Computed values

formula & symmetry & case & method & remark & log10 of the vacancy-to-host-atom ratio at which half of the nitrogen is trapped at 100 °C & log10 of the vacancy-to-host-atom ratio at which half of the nitrogen is trapped at 400 °C & log10 of the vacancy-to-host-atom ratio at which half of the nitrogen is trapped at 800 °C \\
\hline
OsAl intermetallic & Pm$\bar{3}$m, no. 221 & nitrogen trapped by the osmium vacancy & DFT (r2SCAN) & not checked against measurements & -9.9 & -5.9 & -4.0 \\
AuAl2 & Fm-3m & N trapped at a vacancy of Al & DFT (r2SCAN) & not checked against measurements & -18.0 & -9.9 & -6.1 \\
CuAl2 & I4/mcm & N trapped at a vacancy of Al & RPBE on rescaled r2SCAN geometries & not checked against measurements & -3.9 & -2.5 & -1.9 \\
titanium monosilicide (TiSi) & Pnma, no. 62 & nitrogen trapped by the silicon vacancy & PBEsol on rescaled r2SCAN geometries & not checked against measurements & -33.8 & -18.8 & -11.8 \\